DFT results

Compound	Space group	Case	Method	Remark	Result
L11 NiCu	No. 166	at 4.5 gigapascals	MACE-MPA-0 (machine-learned potential)	without LO-TO splitting	highest phonon wavenumber at q = 0 (without LO–TO splitting) 275 1/cm
Cd2SeSO8	No. 38	same cell size and shape as Cu2SeSO8	DFT-PBEsol	-	average distance from each atom to its closest neighbor 1.663 Å; avg. NN distance at the Cd site (6 neighbors) 2.192 Å
ordered Ge0.3Si0.7	No. 160	-	MACE-MPA-0 (machine-learned potential)	-	ΔHf 0.01 eV/atom
Sn4SSeTe2	No. 6	-	rev-vdW-DF2	-	mean distance between the Sn site and its first-shell neighbors 3.078 Å